DFT results

rSCAN gives Si_{As} (6-fold site) in niobium diarsenide (C2/m, #12) (dopant: Si, 4.17%) a calculated gap between filled and empty levels of 0.000 eV. DFT-r2SCAN predicts that PbMgSeTe(11-20) (R3m, #160) (film 6.4 angstroms in thickness) has an electron affinity of 3.8 eV. HSE06@PBE predicts that Al2B3P5(010) (Cm, #8) (film 3.4 angstroms in thickness) has a calculated band gap of 2.3 eV. DFT-PBE gives the (110) face of iron cobalt nickel boride Fe2CoNiB2 (Fmm2, #42) (film 7.1 angstroms in thickness) a density of states within about 0.2 eV of the Fermi level of 0.768 states/eV per atom, a spin polarisation near the Fermi level of -40.59 % and a largest spin moment on one atom of 2.832 μB.